Crystal	Symmetry	Case	Functional	Result
In3AlAs4	R3m	-	GGA-PBE	lattice constant a 4.294 Å; c lattice constant 42.11 Å
gallium selenide	-	ultrathin sheet	PET-OMat-S (machine-learned potential)	formation energy per atom -0.58 eV/atom
Ti2NbMoN4	P-3m1	Mo-site W, 1 in every 4 substituted	r²SCAN	electronic density of states near the Fermi level (within about 0.4 eV) 0.567 states/eV per atom
3R-niobium disulfide	-	ultrathin sheet, 2L	PBE+D3(BJ)	cleaving energy 0.58 J/m^2